{"compound": "KBiSSe", "space_group": "R3m", "system": "(11-20) surface, 10.4 Å film", "method": "r2SCAN+rVV10", "surface energy [J/m²]": 0.56}
{"compound": "In8Al", "space_group": "I4/mmm", "system": "(100) surface, 10.1 Å film", "method": "DFT (LDA)", "remark": "doubtful: it includes the strain energy of another functional's geometry", "surface energy [J/m²]": 0.53}
{"compound": "ZrAuGa(11-20) surface", "space_group": "P-6m2, No. 187", "system": "4.3 Å thick layer", "method": "optB88-vdW", "remark": "doubtful: it includes the strain energy of another functional's geometry", "surface energy [J/m²]": 1.55}
{"compound": "RuIr5Ga4(101) surface", "space_group": "P4/mmm, No. 123", "system": "11.2 Å thick layer", "method": "DFT-PBEsol", "surface energy [J/m²]": 2.24}
{"compound": "AuCuIn4(101) surface", "space_group": "P4/mmm, No. 123", "system": "14.8 Å thick layer", "method": "DFT-HSE06", "remark": "doubtful: it includes the strain energy of another functional's geometry", "surface energy [J/m²]": 0.69}
{"compound": "Ni7GaAs2(100) surface", "space_group": "I4/mmm, No. 139", "system": "7.2 Å thick layer", "method": "PET-OMat-S (machine-learned potential)", "remark": "doubtful: the cells may differ in a second way, such as a distortion that only some of them made, so their differences needn't come from the stated change", "surface energy [J/m²]": 1.32}
{"compound": "Nb2CuZn3", "space_group": "P63/mmc", "system": "(10-10) surface, 13.0 Å film", "method": "BEEF-vdW", "remark": "doubtful: it includes the strain energy of another functional's geometry", "surface energy [J/m²]": 1.78}
{"compound": "TiIr2In(110) surface", "space_group": "P4/mmm, No. 123", "system": "10.5 Å thick layer", "method": "DFT-r2SCAN", "surface energy [J/m²]": 1.92}
{"compound": "Nb3Al2C", "space_group": "P4132", "system": "(001) surface, 3.5 Å film", "method": "DFT-PBEsol", "surface energy [J/m²]": 2.84}
{"compound": "CsPSSe2(110) surface", "space_group": "Immm, No. 71", "system": "11.4 Å thick layer", "method": "DFT (LDA)", "remark": "doubtful: it includes the strain energy of another functional's geometry", "surface energy [J/m²]": 0.12}
{"compound": "Al3B2As5(100) surface", "space_group": "I-4m2, No. 119", "system": "3.7 Å thick layer", "method": "DFT-PBEsol", "surface energy [J/m²]": 0.65}
{"compound": "YZr5Zn6(001) surface", "space_group": "Immm, No. 71", "system": "7.1 Å thick layer", "method": "WC", "remark": "doubtful: it includes the strain energy of another functional's geometry", "surface energy [J/m²]": 2.04}
{"compound": "ordered Sc0.4In0.2Al0.4N(010) surface", "space_group": "Imm2, No. 44", "system": "6.6 Å thick layer", "method": "DFT-HSE06", "surface energy [J/m²]": 1.03}
{"compound": "Ta3W2Ru(101) surface", "space_group": "P4/mmm, No. 123", "system": "12.1 Å thick layer", "method": "DFT-r2SCAN", "surface energy [J/m²]": 3.42}
{"compound": "PdAg(11-20) surface", "space_group": "P-6m2, No. 187", "system": "4.2 Å thick layer", "method": "BLYP", "remark": "doubtful: it includes the strain energy of another functional's geometry", "surface energy [J/m²]": 0.76}
{"compound": "MnFe2Ni3(100) surface", "space_group": "P4/nmm, No. 129", "system": "5.2 Å thick layer", "method": "DFT-HSE06", "remark": "doubtful: it includes the strain energy of another functional's geometry", "surface energy [J/m²]": 1.59}
{"compound": "TiCoGe2(100) surface", "space_group": "P4/nmm, No. 129", "system": "7.4 Å thick layer", "method": "DFT-PBEsol", "surface energy [J/m²]": 1.86}
{"compound": "LaSeCl(100) surface", "space_group": "Pnma, No. 62", "system": "11.3 Å thick layer", "method": "DFT-r2SCAN", "surface energy [J/m²]": 0.72}
{"compound": "Co4Pd(11-20) surface", "space_group": "R-3m, No. 166", "system": "7.6 Å thick layer", "method": "HSEsol", "remark": "doubtful: it includes the strain energy of another functional's geometry", "surface energy [J/m²]": 1.83}
{"compound": "TiRuFeAl(110) surface", "space_group": "F-43m, No. 216", "system": "4.2 Å thick layer", "method": "DFT (LDA)", "remark": "doubtful: it includes the strain energy of another functional's geometry", "surface energy [J/m²]": 2.78}
{"compound": "MgAg2GeO4(100) surface", "space_group": "I-4, No. 82", "system": "5.0 Å thick layer", "method": "DFT-PBEsol", "surface energy [J/m²]": 0.76}
{"compound": "CaZr4Zn5(110) surface", "space_group": "P4/mmm, No. 123", "system": "4.7 Å thick layer", "method": "DFT-r2SCAN", "surface energy [J/m²]": 1.51}
{"compound": "CoPtNi2Al2(110) surface", "space_group": "P4mm, No. 99", "system": "4.0 Å thick layer", "method": "PBEsol+SOC", "surface energy [J/m²]": 1.94}
{"compound": "Ti3Ru2Cu", "space_group": "P4/mmm", "system": "(101) surface, 8.7 Å film", "method": "HSEsol", "remark": "doubtful: it includes the strain energy of another functional's geometry", "surface energy [J/m²]": 2.89}
{"compound": "ordered In0.2Ga0.2Al0.6Sb(11-20) surface", "space_group": "R3m, No. 160", "system": "8.8 Å thick layer", "method": "DFT-r2SCAN", "surface energy [J/m²]": 0.55}
{"compound": "W8Mo(110) surface", "space_group": "I4/mmm, No. 139", "system": "20.0 Å thick layer", "method": "DFT-r2SCAN", "surface energy [J/m²]": 3.54}
{"compound": "Al5PSb4", "space_group": "I-4", "system": "(100) surface, 14.2 Å film", "method": "DFT-PBEsol", "surface energy [J/m²]": 0.99}
{"compound": "HfNbSn(001) surface", "space_group": "I4/mmm, No. 139", "system": "22.7 Å thick layer", "method": "r2SCAN+rVV10", "remark": "doubtful: it includes the strain energy of another functional's geometry", "surface energy [J/m²]": 1.40}
{"compound": "ordered LaP0.8Sb0.2(100) surface", "space_group": "C2/m, No. 12", "system": "6.2 Å thick layer", "method": "vdW-DF-cx", "remark": "doubtful: it includes the strain energy of another functional's geometry", "surface energy [J/m²]": 1.65}
{"compound": "D019 Ti3Sn(10-11) surface", "space_group": "P6_3/mmc, No. 194", "system": "10.3 Å thick layer", "method": "DFT-r2SCAN", "surface energy [J/m²]": 1.98}
{"compound": "BaMgAg(100) surface", "space_group": "P4/nmm, No. 129", "system": "9.4 Å thick layer", "method": "SevenNet-l3i5 (machine-learned potential)", "surface energy [J/m²]": 0.34}
{"compound": "Rb4BeP2(11-20) surface", "space_group": "R-3m, No. 166", "system": "5.7 Å thick layer", "method": "DFT-HSE06", "surface energy [J/m²]": 0.20}